Simulation summary

hexagonal La2O3 in P-3m1, Si on La's site next to a vacancy of O, charge +2, spin 1/2, on the O site with 6 La at a mean 2.73 Å, about Cs symmetry
functional: HSE06
total lanthanum spin population: 0.71 electrons
total oxygen spin population: 0.29 electrons
total silicon spin population: 0.00 electrons